{"compound": "amorphous MgAl2O4", "system": "reaction Al-O + HF → Al-F + H-O of one molecule with one Al-O bond, at one 1.73 Å bond picked as typical, with the attacked Al bonded to 4 O, and the leaving O to 2 Al and 2 Mg at angles of 118°, 127° and 130° to the bond, before the molecule comes", "method": "r2SCAN+rVV10", "remark": "a learned potential made the glass", "attacked-Al Bader charge [e]": 2.48, "QTAIM charge of the leaving O atom [e]": -1.68}
{"compound": "rutile tin dioxide", "space_group": "P42/mnm", "system": "substitutional Ca impurity at the Sn site, net spin 1 μB at charge -1 and 0 μB at charge -2", "method": "DD-r2SCAN", "offset ΔQ of the potential energy curve minima for charge states -1 and -2 [amu^½ Å]": 3.14, "maximum atomic displacement between charge states -1 and -2 [angstrom]": 0.16}
{"compound": "IGZO", "space_group": "P2/m", "system": "N interstitial, Ga and Zn ordered in rows, charge 0, spin 1/2, about Cs symmetry, nucleus: In with 5 O at 2.16 to 2.19 Å and 1 N at 2.18 Å, 2.18 Å from the atom with the most spin", "method": "r2SCAN on HSE06 geometries", "remark": "the isotropic part lacks core polarization", "A_iso(¹¹⁵In) [MHz]": -149, "anisotropic ¹¹⁵In hyperfine interaction constant b (A∥ = a + 2b) [MHz]": -4.08}
{"compound": "borophosphosilicate glass with three B and two P to 14 Si (modelled as Si28B6P4O75)", "system": "reaction P=O + H2 → P(H)-OH of one molecule with one P=O bond, at one 1.45 Å bond picked as typical, with the attacked P bonded to O at 1.45, O at 1.56, O at 1.56 and O at 1.58 Å, and the double bond's O to 1 P", "method": "PBE0-D3(BJ) on r2SCAN+rVV10 geometries", "remark": "barely checked against measurements; the glass is a bond-switching model; probably about 0.2 eV too low, to judge by coupled cluster on molecules", "saddle-point energy (isolated molecule + pristine glass taken as zero) [eV]": 2.10, "reaction barrier measured from the molecule's most stable state beside the bond [eV]": 1.84}